Computed values

- LuRhIn (space group Pnma, no. 62): PBE E_f -0.7 eV/atom
- K₂MgCoF₆ (space group Fm3̄m, no. 225): r2SCAN E_f -3.1 eV/atom
- Ta3AsSe5 (space group Cm): optB86b-vdW E_f -0.6 eV/atom
- Ni₂TiTcO₆ (space group R3̄, no. 148): r²SCAN+rVV10 E_f -2.0 eV/atom